DFT results

AcGaGe (P3m1) by r2SCAN => crystal density 7.90 g/cm³, energy relative to the most stable decomposition products -21 meV atom⁻¹, cohesive energy 4.20 eV/atom, D(E_F) 0.17 per eV per atom
As2O4Zn (P2_1/c) by r²SCAN+D4 => crystal density 4.66 g/cm³, energy relative to the most stable decomposition products -14 meV atom⁻¹; vs observed: density 4.62 g/cm³ (leiteite, single crystal)